Calculated properties

Formula & Space group & Theory & Calculated band gap [eV] \\
\hline
LaLuAl2O6 & R32 & r2SCAN & 5.40 \\